Computed values

| Formula | Space group | System | Theory | Remark | Surface energy [J/m2] | lab value |
|---|---|---|---|---|---|---|
| La3Ag | R-3c | (10-11) surface | r²SCAN+rVV10 | perhaps lowered by a distortion | 0.91 | - |
| TiO2 (001) surface | No. 137 | - | r2SCAN | perhaps lowered by a distortion | 0.62 | TiO2 (rutile, P42/mnm): mean surface energy 2.2 J/m² (anhydrous surface) |
| NF3 (210) surface | No. 203 | - | r²SCAN+rVV10 | perhaps lowered by a distortion | 0.02 | - |
| CaHf3S6 | C2/m | (131) surface | PBEsol | - | 0.53 | - |
| Ag3CdIn4 (221) surface | No. 1 | - | r²SCAN+rVV10 | - | 0.75 | - |
| Cs3TaSb8 (010) surface | No. 5 | - | r²SCAN+rVV10 | - | 0.22 | - |
| Ga4BiSb3 | R3m | (01-12) surface | r2SCAN | - | 0.57 | - |
| KNbS2 (0001) surface | No. 194 | - | r2SCAN | - | 0.54 | - |